Simulation summary

At the r²SCAN level, Pt impurity at the Sigma 11 (113) symmetric tilt boundary about [1-10] in fcc Rh (one solute per 0.84 nm² of boundary area) (remark: not checked against measurements) shows a surface binding energy of the solute relative to a substitutional site in bulk Rh, negative for binding, at the most stable site on either fracture surface of -0.34 eV.

According to r²SCAN, copper at the coincidence-lattice interface between Rh(111) and the N-terminated (000-1) face of wurtzite-structure AlN (0.75 nm² of interface per solute atom, surface cell ratio 4:3, relative rotation 30°, residual AlN strain -0.1% / -0.1%) (remark: not checked against measurements; an idealized interface, with no sites tried inside the AlN) has a free-surface segregation energy of a substitutional solute in rhodium, segregated to the Rh fracture surface (negative if bound) of -0.37 eV.

According to r²SCAN, Sn segregant at the N-terminated Rh(111)/TiN(111) coincidence interface (1.00 nm² of interface per solute atom, surface cell ratio 16:13, relative rotation 13.9°, residual TiN strain -0.4% / -0.4%) (remark: not checked against measurements; an idealized interface, with no sites tried inside the TiN; the host has moments that may be an artifact) has a solute free-surface segregation energy, TiN fracture surface vs bulk Rh substitutional site (negative if favourable) of -1.03 eV.

According to r²SCAN, F segregant at the O-terminated Rh(111)/SiO2(0001) coincidence interface (SiO2 as α-quartz) (0.81 nm² of interface per solute atom, surface cell ratio 13:4, relative rotation 13.9°, residual SiO2 strain -1.5% / -1.5%) (remark: not checked against measurements; an idealized interface, with no sites tried inside the SiO2; a lower, rearranged form isn't counted; the host has moments that may be an artifact; the fracture surfaces are metastable; the bare oxygen-rich face may have a lower form) has a free-surface segregation energy of a substitutional solute in rhodium, segregated to the Rh fracture surface (negative if bound) of -4.23 eV.